First-principles data

Si dangling bond (backed by three N) with P in place of the Si near the interface of SiO2 on Si3N4 (model 2), 2.3 Å into the amorphous Si3N4 from interface 1 | TASK (remark: one site in one model; the defect moves or rebonds away from this site; its depth differs with its charge; the same calculation in HSE06 missed its lab check) | E$_t$ − E$_v$ (0/-2), a-Si$_3$N$_4$: 2.56 eV